Computed values

According to DFT (r2SCAN), Zr5Tl intermetallic (Cmmm, No. 65) (+1.6% (010) biaxial strain) has a distance from zirconium to the furthest atom in its first coordination sphere of 3.216 Å and an ε_⊥ (normal to the (010) plane) of -2.174 %.